{"formula": "F3Ir", "sg": "R-3c", "xc": "r²SCAN+rVV10//rev-vdW-DF2", "remark": "not checked against measurements", "harmonic formation enthalpy at 298 K relative to solid Ir and gaseous F2 at 1 bar [eV atom⁻¹]": -1.532}
{"formula": "B12Zr", "sg": "Fm-3m", "xc": "RPBE//rev-vdW-DF2", "remark": "not checked against measurements", "ΔHf(298 K), harmonic approximation [eV atom⁻¹]": -0.217}
{"formula": "F5Rh", "sg": "P2_1/c", "xc": "optB88-vdW//rev-vdW-DF2", "remark": "not checked against measurements; open d shells are described poorly without a U", "harmonic formation enthalpy at 298 K relative to solid Rh and gaseous F2 at 1 bar [eV atom⁻¹]": -1.463}
{"formula": "Al2Hf3", "sg": "P4_2/mnm", "xc": "RPBE//rev-vdW-DF2", "ΔHf(298 K), harmonic approximation [eV atom⁻¹]": -0.332}
{"formula": "B2V3", "sg": "P4/mbm", "xc": "RPBE//rev-vdW-DF2", "remark": "not checked against measurements", "ΔHf(298 K), harmonic approximation [eV atom⁻¹]": -0.725}
{"formula": "monoclinic CuF2", "xc": "rev-vdW-DF2", "remark": "not checked against measurements; open d shells are described poorly without a U", "harmonic formation enthalpy at 298 K relative to solid Cu and gaseous F2 at 1 bar [eV atom⁻¹]": -1.576}
{"formula": "O4Pt3", "sg": "Pm-3n", "xc": "optB88-vdW//rev-vdW-DF2", "remark": "not checked against measurements; open d shells are described poorly without a U", "harmonic formation enthalpy at 298 K relative to solid Pt and gaseous O2 at 1 bar [eV atom⁻¹]": -0.597}
{"formula": "Pt7Zn12", "sg": "Pbam", "xc": "r²SCAN+rVV10//rev-vdW-DF2", "remark": "not checked against measurements", "ΔHf(298 K), harmonic approximation [eV atom⁻¹]": -0.531}
{"formula": "AlHf2", "sg": "I4/mcm", "xc": "r²SCAN+rVV10//rev-vdW-DF2", "ΔHf(298 K), harmonic approximation [eV atom⁻¹]": -0.307}
{"formula": "I5Nb", "sg": "P-1", "xc": "rev-vdW-DF2", "remark": "not checked against measurements; has imaginary modes", "harmonic formation enthalpy at 298 K relative to solid Nb and gaseous I2 at 1 bar [eV atom⁻¹]": -0.754}
{"formula": "F3Pd", "sg": "R-3c", "xc": "RPBE//rev-vdW-DF2", "remark": "not checked against measurements; counts from a falsely ferromagnetic state of an element; open d shells are described poorly without a U", "harmonic formation enthalpy at 298 K relative to solid Pd and gaseous F2 at 1 bar [eV atom⁻¹]": -1.148}
{"formula": "B6O", "sg": "R-3m", "xc": "r²SCAN+rVV10//rev-vdW-DF2", "remark": "not checked against measurements", "heat of formation at 298 K from α-rhombohedral boron and O2 gas at 1 bar, with harmonic phonons [eV atom⁻¹]": -0.750}
{"formula": "NNi3", "sg": "P6_322", "xc": "rev-vdW-DF2", "remark": "not checked against measurements", "harmonic formation enthalpy at 298 K relative to solid Ni and gaseous N2 at 1 bar [eV atom⁻¹]": -0.020}
{"formula": "BTa", "sg": "Cmcm", "xc": "optB88-vdW//rev-vdW-DF2", "remark": "not checked against measurements", "ΔHf(298 K), harmonic approximation [eV atom⁻¹]": -0.774}
{"formula": "ZnZr2", "sg": "I4/mmm", "xc": "RPBE//rev-vdW-DF2", "remark": "not checked against measurements; has imaginary modes", "ΔHf(298 K), harmonic approximation [eV atom⁻¹]": -0.173}
{"formula": "HNi", "sg": "Fm-3m", "xc": "RPBE//rev-vdW-DF2", "remark": "not checked against measurements", "harmonic formation enthalpy at 298 K relative to solid Ni and gaseous H2 at 1 bar [eV atom⁻¹]": 0.022}